DFT results

Calculations on a (100)-oriented surface of Co$_3$Ag$_2$Cu$_2$ (I4mm) (5.3 Å thick film) with PBEsol yield a mean distance to the nearest neighbour of 2.404 Å, a distance between the film's outermost nuclei of 4.505 Å and a shortest distance between two atoms of 2.161 Å.